Computed values

crystal; symmetry; functional; remark; formation energy referenced to the P3m1 phases of Sc2GaAlN4 and Sc2BAlN4 [meV per atom]
Sc6GaB2Al3N12; P31m; SevenNet-0 (machine-learned potential); doubtful: the cell and its end members may not have kept one structure; -13.41